Computed values

Crystal  Space group  System  Functional  Remark  Result
Ta₈CN₇  Pm  uniaxial [100] strain of +1.5%  r2SCAN meta-GGA  -  DOS within ~0.4 eV of E_F 0.237 states/eV per atom; E_strained − E_unstrained 2.444 meV atom⁻¹; uniaxial stress (tension positive) 4.064 GPa
Hf₃CN₂  P-3m1  -  DFT-LDA  -  DOS within ~0.4 eV of E_F 0.248 states/eV per atom
ReMo₃S₈  Pmm2  -  optB88-vdW  -  DOS within ~0.4 eV of E_F 0.242 states/eV per atom
niobium carbide (NbC)  P6₃mc  -  DFT (PBEsol)  -  DOS within ~0.4 eV of E_F 0.467 states/eV per atom
Si₃Ge₇C₂  Cm  -  optB86b-vdW  -  DOS within ~0.4 eV of E_F 0.136 states/eV per atom
Pt₆PbCaO₈  Pm-3  -  r2SCAN meta-GGA  -  DOS within ~0.4 eV of E_F 0.208 states/eV per atom
WMoAl10  P312  +2% biaxial strain in the (10-10) plane  r2SCAN meta-GGA  -  DOS within ~0.4 eV of E_F 0.190 states/eV per atom
CoAg2Al  P3m1  spins ferromagnetic  DFT (PBE)  -  DOS within ~0.4 eV of E_F 0.678 states/eV per atom; spin polarisation near the Fermi level -42.17 %; highest spin moment of any atom 1.238 μ_B
MoWNb₂Se₈  Imm2  biaxial ε_∥ = +2%, (010) plane  DFT-LDA  doubtful  DOS within ~0.4 eV of E_F 0.397 states/eV per atom
TaV3O8  Cmmm  +0.8% biaxial strain in the (100) plane  DFT (PBE)  doubtful: the average over energy may be far from the value at the Fermi level itself, and can even change the other way  DOS within ~0.4 eV of E_F 0.427 states/eV per atom; spin polarisation near the Fermi level 98.08 %
Nb₃TaC₄  Pmm2  -  DFT (PBEsol)  -  DOS within ~0.4 eV of E_F 0.225 states/eV per atom
AlNb₄C₃ MAX phase  -  sheared by +1.2% between the [1-100] and [11-20] axes  DFT-LDA  -  DOS within ~0.4 eV of E_F 0.291 states/eV per atom
Ni₂PdZrSi₄  Pm  biaxial ε_∥ = +4.5%, (001) plane  DFT-LDA  -  DOS within ~0.4 eV of E_F 0.439 states/eV per atom
AlCuAg₂  C2/c  -  r2SCAN meta-GGA  -  DOS within ~0.4 eV of E_F 0.258 states/eV per atom
Sn₈Cu₅Au₃  Pm  -  r2SCAN meta-GGA  -  DOS within ~0.4 eV of E_F 0.304 states/eV per atom
Pt₂S₂SeTe  Cm  uniaxial [010] strain of -2%  PBE+D3(BJ)  -  DOS within ~0.4 eV of E_F 0.251 states/eV per atom; E_strained − E_unstrained 3.253 meV atom⁻¹; uniaxial stress (tension positive) -2.613 GPa
GaAlNSb  Pc  -  SCAN  -  DOS within ~0.4 eV of E_F 0.114 states/eV per atom
FeZn13  C2/m  +0.5% biaxial strain in the (001) plane  r2SCAN meta-GGA  -  DOS within ~0.4 eV of E_F 0.285 states/eV per atom
IrNiCuAl3  Cmcm  -  r2SCAN meta-GGA  -  DOS within ~0.4 eV of E_F 0.381 states/eV per atom
AgInO  Pma2  uniaxial [010] strain of +0.8%  rev-vdW-DF2  -  DOS within ~0.4 eV of E_F 0.152 states/eV per atom; E_strained − E_unstrained 0.068 meV atom⁻¹; uniaxial stress (tension positive) 0.200 GPa
Ga₄Au₄SSe₇  P3m1  -  PBE+D3(BJ)  -  DOS within ~0.4 eV of E_F 0.342 states/eV per atom
MnZnSeTe  R-3m  ferromagnetic order  WC  -  DOS within ~0.4 eV of E_F 0.487 states/eV per atom; spin polarisation near the Fermi level -15.28 %; highest spin moment of any atom 3.858 μ_B
Sn₆C₅Ge  P3m1  -  r2SCAN+rVV10  doubtful  DOS within ~0.4 eV of E_F 0.180 states/eV per atom
TiCo6Ge6  P6/mmm  -1% biaxial strain in the (11-20) plane  DFT (PBEsol)  -  DOS within ~0.4 eV of E_F 0.769 states/eV per atom; E_strained − E_unstrained 3.633 meV atom⁻¹; average in-plane stress (σ_xx + σ_yy)/2 (tensile > 0) -4.453 GPa
Al₂TiLa₃O₉  Cmmm  +1.6% equibiaxial strain in (001), other strain components zero  DFT (PBEsol)  -  DOS within ~0.4 eV of E_F 0.266 states/eV per atom; spin polarisation near the Fermi level 35.31 %; highest spin moment of any atom 0.634 μ_B; E_strained − E_unstrained 7.529 meV atom⁻¹; average in-plane stress (σ_xx + σ_yy)/2 (tensile > 0) 6.896 GPa
Ti₂CN  P3m1  uniaxial [0001] strain of +2.4%  SCAN  -  DOS within ~0.4 eV of E_F 0.306 states/eV per atom
Ga₃Al₃As₅Bi  P3m1  -  DFT (PBE)  -  DOS within ~0.4 eV of E_F 0.061 states/eV per atom
Mo3P  I-42m  -0.8% uniaxial strain along [100]  BLYP  -  DOS within ~0.4 eV of E_F 0.702 states/eV per atom
Ni3O4  Fd-3m  +2.4% shear strain between [001] and [110]  DFT (PBE)  -  DOS within ~0.4 eV of E_F 0.619 states/eV per atom
SnGeSi₂S₈  Pmmm  -  PBE+D3  -  DOS within ~0.4 eV of E_F 0.219 states/eV per atom
AlGaNAs  P3m1  biaxial ε_∥ = +2%, (0001) plane  r2SCAN meta-GGA  -  DOS within ~0.4 eV of E_F 0.081 states/eV per atom
W₃Ta₃C₅  Cm  -  vdW-DF2  -  DOS within ~0.4 eV of E_F 0.393 states/eV per atom